Ti3O4(OH)4 [C2] by DFT-r2SCAN -> total magnetic moment per atom 0.00 μ_B/atom
tetragonal CuZrSiAs [#129] by DFT-r2SCAN -> total magnetic moment per atom 0.00 μ_B/atom